Simulation summary

Formula	Symmetry	System	Method	Work function φ [eV]
CuAg	P4/nmm, tetragonal	(101)-oriented surface, d_slab = 8.3 Å	DFT-HSE06	4.17
WPt3Cu2	P4/mmm	(110) surface, 3.9 Å film	DFT-PBEsol	5.18
V5Al	Cmmm	(100) surface, 8.6 Å film	BEEF-vdW	5.01
Ag6La5Sr	-	thin (010)-oriented layer, thickness ≈ 8 Å, indexed as {110} in the underlying cubic cell	DFT-HSE06	2.88
CuMg3Sr	P21/m, monoclinic	(110)-oriented surface, d_slab = 8.1 Å	DFT-PBEsol	3.07
Cu5Co2	Immm, orthorhombic	(100)-oriented surface, d_slab = 4.9 Å	DFT (LDA)	4.42
AlNaSi	P4/nmm, tetragonal	(100)-oriented surface, d_slab = 6.2 Å	DFT (LDA)	3.94
Pd7MgSb2As2	C2/m, monoclinic	(100)-oriented surface, d_slab = 8.1 Å	DFT-PBEsol	4.53